{"compound": "ordered NbAs₀.₂₅P₀.₇₅", "space_group": "P1, triclinic", "method": "r2SCAN", "remark": "doubtful: it includes the strain energy of another functional's geometry", "ΔE vs. C2 order [meV per atom]": -3.206}